DFT results

hydroxylated monoclinic HfO₂ (001) facet with 7.6 μ-OH groups per nm², Hf atom (in C7H11HfN; bonded to N and 5 C, and to 3 O of the surface) of the adsorbed product of the step O-H* + O-Hf(C5H5)(NMe2)2* → (O)2Hf(C5H5)(NMe2)* + HNMe2 (earlier: HfCp(NMe2)3 binds at O-H and loses NMe2 as HNMe2), coverage 0.95 per nm² by PBEsol ΔSCF on r²SCAN+rVV10 geometries (remark: not checked against measurements; the product may have lower forms; less sure for a transition metal in a compound) -> Hf 4f7/2 XPS chemical shift relative to hafnium bonded to 3 N and 5 C in gaseous cyclopentadienyl tris(dimethylamino)hafnium 0.87 eV